DFT results

We ran HSE06 on Gd3ScC in Pm-3m, cubic (constrained to the Gd3ScO lattice) and found that its minimum optical phonon frequency ω_min at the Γ point (imaginary modes negative) is 30.59 1/cm.
We ran HSE06 on RbBa2SbO in P4/mmm, tetragonal and found that its E_form is -1.53 eV atom⁻¹.